1. Al4As3P (P-43m): DFT-LDA bulk modulus K 78 GPa
2. Bi3Ga2In (I-4m2), (001) plane strained biaxially by +3%, remaining dimensions unchanged: DFT (PBE) (remark: doubtful) E(ε) − E(0) 13.58 meV atom⁻¹
3. MoSTe (R3m): r2SCAN+D3(BJ) crystal density 6.658 g/cm³, average nearest-neighbour interatomic distance 2.519 Å, unit-cell parameter a 3.351 Å, unit cell dimension c 19.66 Å, average distance from the Mo site to its 3 nearest neighbors 2.425 Å
4. zinc blende SiGe: RPBE bulk modulus K 70 GPa
5. zinc blende carborundum, uniaxially strained by -1.5% along [001], zero transverse strain: PET-OMAD-S (machine-learned potential) lowest ω_opt(Γ) (< 0 if imaginary) 791.8 cm^-1
6. GaIn3SbAs3 (Pmm2): DFT (PBEsol) (remark: without LO-TO splitting) highest-frequency Γ mode without LO–TO splitting 229 cm^-1
7. AuPt (R-3m): MACE-MPA-0 (machine-learned potential) G_Hill 42.84 GPa, Hill-averaged Young's modulus 119.9 GPa, elastic stiffness constant C11 299.8 GPa, elastic stiffness constant C12 176.8 GPa, elastic stiffness constant C13 150.4 GPa, elastic stiffness constant C33 255.9 GPa
8. HfSc2SrO6 (Imm2): HSEsol calculated min. direct gap 5.544 eV